DFT results

Crystal & Symmetry & System & Theory & Remark & Formation energy E_f [eV] \\
\hline
ordered Ge₀.₂₅Si₀.₇₅O₂ & P2/m, monoclinic & Si_Ge×, 48-site supercell, all Δμ = 0 relative to the elemental phases & AM05 & doubtful: it includes the strain energy of another functional's geometry & -3.31 \\
Sr₅Al₉ & R3̄m, rhombohedral & Vac_Al× (11-fold site), Sr-rich limit, 28-atom supercell & MACE-MPA-0 (machine-learned potential) & - & 1.02 \\